First-principles data

## Sc5Au4In (space group P4/mmm), neutral Sc-on-Au antisite (site 1 of 2), 40-atom cell
r2SCAN meta-GGA results
average DOS within approximately ±0.4 eV of the Fermi level: 0.802 states/eV per atom